Compound & Symmetry & Case & Method & Remark & Result \\
\hline
amorphous In-Ga-Zn oxide (In:Ga:Zn = 5:1:6) & - & Zn atom (bonded to 4 O; 3.81 Å from the defect) at an O vacancy holding one H (charge -1; as H on metal; the missing O was bonded to 4 In; nearest metals In at 1.7 Å, In at 2.2 Å, In at 2.3 Å, In at 2.6 Å and In at 3.7 Å) & r²SCAN & not checked against measurements; a learned potential made the glass; it may ionize in a larger cell; metals trap two of the electrons, and in HSE06 such forms are almost never as stable as charge +1; without the cell's charged background, about 0.2 eV higher per unit of positive charge; with the core hole its sign may differ & initial-state Zn 1s binding-energy shift (relative to its element's mean in the defect-free film) 0.33 eV; initial-state Zn 1s binding-energy shift (relative to the same atom without the defect) 0.19 eV \\
additional copper atom in the amorphous LaAlO3 matrix & - & q = 0, ensemble mean over amorphous models, lowest-energy site in each & DD-PBE0 on r2SCAN geometries & not checked against measurements; a learned potential made the glass; charge or spin leaves the guest in some cells & solution energy (against a free Cu atom) -0.53 eV \\
dissociative (e,2e) reaction of gas-phase HCOCl leading to neutral HCO and the Cl⁺ ion & - & - & B2GP-PLYP-D3(BJ)//ωB97X-D3(BJ) & not checked against measurements & thermochemical threshold energy at 0 K 16.31 eV \\
β-Si3N4(0001) surface terminated with 6.0 NH2 and 6.0 NH per nm² & - & band of the bend of NH bonded to Hf and Si (one mode per cell) at the reacting site after the step N-H* + Hf(MeCp)2Me(OMe) → N-Hf(MeCp)2(OMe)* + CH4, slab model with a cell area of 1.5 nm² & rev-vdW-DF2 & such values missed their lab check in r2SCAN+rVV10; the product may have lower forms & harmonic wavenumber 1071 cm-1 \\
OH adsorbed on bare bixbyite-structured Y2O3(111) & - & undissociated, 0.52 molecules/nm² & r2SCAN+rVV10 & not checked against measurements & adsorption energy (negative if bound) -2.50 eV \\
α-cristobalite SiO2(101) surface with 4.9 single silanols/nm² & - & etch step (*O)2GeF2 + HF(g) → (*O)GeF3 + *OH (HF breaking the Ge-O back bond; once the site has reacted with 1 HF; Ge in place of the reacting Si atom), lateral cell size: 1.63 nm² & rev-vdW-DF2//r2SCAN+rVV10 & not checked against measurements & adsorption energy before reaction (negative if bound) -0.63 eV; reaction energy (from the separated reactants to the product) -0.27 eV \\
cyclo[C(CH(CH3)2)CHCHC(CH3)(O)CHCH]* + O* → cyclo[C(CH(CH3)2)CHCC(CH3)(O)CHCH]* + OH* on Ru(10-15) & - & - & rev-vdW-DF2 & not checked against measurements & reaction energy (each species adsorbed separately) 0.26 eV \\
TiBr4 on clean CoSi2(111) with a Si-Co-Si trilayer termination & - & coverage 0.91 per nm², reacted: split into TiBr3 (on Co and Si) and Br (on Co and Si), 1 Br-Ti bond opened & rev-vdW-DF2 & not checked against measurements; other products may be lower & reactive adsorption energy from the gas (negative if exothermic) -1.44 eV \\
substrate-free ZrO2 film 6 cation layers thick, cut parallel to the (001) plane of the tetragonal P42/nmc crystal & - & reference cell for hkl: 3.6 × 3.6 × 5.2 Å, adsorbate loading per face: 1 HF per 26 Å² & one-shot HSE06 on r2SCAN+rVV10 orbitals and geometries & not checked against measurements & energy of the crystal that it was cut from relative to the bulk monoclinic (P21/c) phase 96.6 meV per cation \\
missing O atom with Cl added, near the boundary of amorphous SiO2 on amorphous InGaZnO4 & - & 1.2 Å into the a-InGaZnO4 from interface 2 & HISS & one site in one model; includes a wider rearrangement of the stack; a lower structure may be missing; not checked against measurements & binding energy (positive if bound) relative to a free Cl atom (Fermi level at the VBM of amorphous InGaZnO4) 0.99 eV; binding energy (positive if bound) relative to a free Cl atom (Fermi level at mid-gap of amorphous InGaZnO4) 2.76 eV \\
gallium nitride (GaN) & - & F_i–H_i, charge +1, spin 1/2, about C1 symmetry, nucleus: H with 1 N at 1.02 Å, part of the defect, 1.02 Å from the atom with the most spin & r2SCAN on HSE06 geometries & a lower, rearranged state exists & isotropic ¹H hyperfine coupling a -53.0 MHz; axial ¹H hyperfine coupling b (A∥ = a + 2b) 27.6 MHz; net spin on the atom (in its Voronoi cell) 0.043 electrons \\
H/Si(111) at 1 ML coverage (one H atop each surface Si) & - & band of the antisymmetric C-H stretch of CH3 bonded to C (6 modes per cell) at the reacting site after the step Si-H* + Hf(NEtMe)4 → Si-Hf(NEtMe)3* + HNEtMe, slab model with a cell area of 1.2 nm² & PBEsol & not checked against measurements; the product may have lower forms & infrared intensity (per cell, field normal to the surface) 25 km/mol \\
wurtzite Al0.75Sc0.25N with B on 12.5% of the cation sites & - & stress-free, one quasi-random Al30Sc12B6N48 cell, single domain & r²SCAN & not checked against measurements & elastic constant C11 303 GPa; elastic constant C12 142 GPa; elastic constant C13 126 GPa; elastic constant C33 233 GPa; elastic constant C44 107 GPa \\
Ba2BiSb2 & Immm & r2SCAN structure, axes a < b < c & HSE06 + Boltzmann transport with a constant relaxation time & the same calculation in r2SCAN missed its lab check on Hall coefficients for a constant mean free path; without dispersion, so weakly bound layers or chains may lie too far apart; a component's sign depends on the scattering that is assumed; so anisotropic that a polycrystal's value can lie far from the mean; numerically unsure, as it hardly conducts in one direction & ordinary weak-field Hall coefficient at 295 K (negative if electron-like) (field along a) -7.54 ×10⁻¹⁰ m³/C; ordinary weak-field Hall coefficient at 295 K (negative if electron-like) (field along b) -0.963 ×10⁻¹⁰ m³/C; ordinary weak-field Hall coefficient at 295 K (negative if electron-like) (field along c) 6.48 ×10⁻¹⁰ m³/C; ordinary weak-field Hall coefficient at 295 K (negative if electron-like) (averaged over directions) -0.673 ×10⁻¹⁰ m³/C \\
InGaZnO4 quenched into the amorphous state at 3 K ps⁻¹ & - & H atom (neighbours Zn at 1.81 Å (which has 4 O), Zn at 2.13 Å (4 O); nearest O at 2.35 and 2.39 Å) with the most spin in its sphere at interstitial H (charge 0; as H on metal; nearest metals Zn at 1.8 Å, Zn at 2.1 Å, In at 2.6 Å, Zn at 2.8 Å and In at 3.1 Å) & LAK on r2SCAN geometries & a learned potential made the glass; the structure isn't a minimum in HSE06; this form is never the stable one in HSE06 & net s spin on the atom (in its PAW sphere) 0.275 electrons \\
zinc-blende GaAs & F-43m & Mo on Ga's site, charge -1, no free-carrier scattering, 1e20 defects/cm³ & r2SCAN + T-matrix and Boltzmann transport & this method missed its lab check on dopants that give free carriers; the defect's scattering is probably a little low; the change in the bonds probably reaches beyond the atoms calculated & mean phonon-defect scattering rate from the force-constant change alone (0.5 THz) 0.010 ns⁻¹; mean phonon-defect scattering rate from the force-constant change alone (1 THz) 0.15 ns⁻¹; mean phonon-defect scattering rate from the force-constant change alone (1.5 THz) 1.0 ns⁻¹; mean phonon-defect scattering rate from the force-constant change alone (2 THz) 10 ns⁻¹; mean phonon-defect scattering rate from the force-constant change alone (3 THz) 14 ns⁻¹; mean phonon-defect scattering rate from the force-constant change alone (4 THz) 3.8 ns⁻¹ \\